formula  case  method  remark  EB(Ni 2p3/2) − EB(substrate Ni 2p3/2) [eV]
clean (010)-oriented NiSi surface (Pnma convention, b shorter than a and c)  surface Ni atom (bonded to 6 Si, and to Co of the adsorbate; 1.4 Å below the adsorbate-free surface's top heavy atom) beside intact adsorbed CoCp(CO)2, adsorbed at an areal density of 0.89/nm²  PBEsol ΔSCF on r2SCAN+rVV10 geometries  its lab check passed, but had no case like this; the thin slab distorts; the surface is metastable, as it has a lower form; partly dissociated, with a bond stretched by over 18%  -0.31